First-principles data

Task: estimate the r²SCAN result for a neutral C vacancy (site 3 of 3) in Sn3Si4C3 (space group P1) (30-atom cell).
Answer: largest displacement of a host atom 0.406 angstrom

Task: estimate the DD-RSH-CAM result for MgZn₅O₆ (space group Pm).
Answer: calculated widest band gap in the vicinity of the Fermi level 4.340 eV and calculated occupied-unoccupied gap 4.340 eV